Formula, Space group, Method, Result
Cs3V4O8(TeO3)2Cl, Pnnm, r²SCAN+U, electron effective mass m* 9.20 m_e
Zn2In2O5, R3m, r²SCAN, "bulk-to-shear modulus ratio 3.23; longitudinal sound velocity 5.87 km/s; shear wave velocity 2.75 km/s; v_m 3.10 km/s; θ_D 393 K; κ_L,min 1.2 W m⁻¹ K⁻¹"
Tl3MnNp2Te6, C2/m, r²SCAN+rVV10, magnitude of the spin contribution to the manganese magnetic moment in the presence of SOC 4.46 Bohr magnetons; magnitude of the spin contribution to the neptunium magnetic moment in the presence of SOC 3.53 Bohr magnetons; net spin moment μ_S from a spin-orbit calculation 11.85 μB per formula unit
LiSr4Ag3, Pmm2, r²SCAN, colour parameter L* 85; a* (CIELAB colour) 2; b* 4; C* value in CIELAB color space 5
MgMn2(PO4)2, P-1, r²SCAN+U, electric field gradient V_zz at Mg -2.67 ×10²¹ V/m²; Mg-site field-gradient asymmetry parameter 0.94; absolute value of the nuclear quadrupole coupling constant of magnesium 12.8 MHz; Mg NQR frequency ν_NQR (highest line) 3.43 MHz; electric field gradient V_zz at Mn 5.88 ×10²¹ V/m²; Mn-site field-gradient asymmetry parameter 0.38
TaNi2Pt, Cmcm, r²SCAN, average Ta Bader charge 1.58 e; average Ni Bader charge -0.22 e; average Pt Bader charge -1.14 e
Sc3AlSi2, Immm, r²SCAN, electric field gradient V_zz at Al -2.53 ×10²¹ V/m²; Al-site field-gradient asymmetry parameter 0.54; absolute value of the nuclear quadrupole coupling constant of aluminum 8.98 MHz; Al NQR frequency ν_NQR (highest line) 2.56 MHz; electric field gradient V_zz at Si 2.03 ×10²¹ V/m²; Si-site field-gradient asymmetry parameter 0.87
CaIn2Te4, I4/m, r²SCAN+rVV10, "electron density-of-states effective mass 0.30 m_e; conduction-band effective DOS at room temperature 4.1e+18 cm^-3; spacing of the two lowest CBs 1.63 eV; hole effective mass m_p* 0.53 m_e; m*_DOS,h 1.1 m_e; effective valence band density of states (300 K) 2.8e+19 cm^-3"